Calculated properties

Sr6Bi3O (Cmc2_1) | r²SCAN+rVV10 | modulus of rigidity (G): 11 GPa | Young's modulus of elasticity: 29 GPa
V5Al2C3 (R-3m), interstitial Co | r²SCAN | Co–host binding energy for a single guest atom: -2.38 eV | volume occupied by a single inserted Co atom: 10.4 Å3 | net spin moment change of the simulation cell after inserting one cobalt atom: 0.00 μ_B
AgW23N48 (C2) | r²SCAN (remark: the magnetic order is undecided) | magnetic moment per atom: 0.04 μ_B/atom
Mg2Ge3O8 (C2/m) | evGW0 | calculated E_gap: 6.63 eV
ZnAl2 (P-3m1) | r²SCAN | rms electron velocity at the Fermi level: 14.59 10⁵ m/s | Drude plasma frequency for E ∥ a: 10.83 eV | b-axis plasma energy ħω_p: 10.83 eV | intraband plasma frequency for c-axis polarisation: 11.57 eV
Sc2RuZn3 (R-3m) | r²SCAN+rVV10 | magnetic moment per atom: 0.00 μ_B/atom
(01-11) Au2InGaO4 surface (P-3m1) | r²SCAN | surface formation energy: 0.94 J/m2
hexagonal antiperovskite NaBa3N | r²SCAN (remark: the magnetic order is undecided) | max. atomic moment: 0.05 μ_B | net magnetization: 0.02 T | Fermi-level spin polarization magnitude: 15 %
Rb2Mo(O2)4 (P21/c) | r²SCAN+rVV10 | V/N: 15.4 Å³ per atom
(100) defect chalcopyrite CdGa2Se4 surface (I-4) | r²SCAN+rVV10 | surface formation energy: 0.63 J/m2
Bi14O20(SO4) (Cm) | r²SCAN | V/N: 16.8 Å³ per atom
La2IrSi3 (P6/mmm) | r²SCAN | E_form: -0.99 eV atom⁻¹